According to r2SCAN+rVV10, Y5Sb3 (10-10) in P63/mcm (Sb termination above Y) has an outer atoms move out from slab middle (Sb) of 0.04 Å.
According to r2SCAN, Ti2Y2O7 (111) in C2/m (O termination above O and Y) has an outer atoms move out from slab middle (O) of -0.09 Å.
According to r2SCAN+U, MnSe2O5 (11-1) in C2/c (O termination above Se) has an outer atoms move out from slab middle (O) of -0.10 Å.
At the r2SCAN level, Cu4SrS3 (010) in Cmcm (Sr termination above 2 S) shows an outer atoms move out from slab middle (Sr) of -1.08 Å.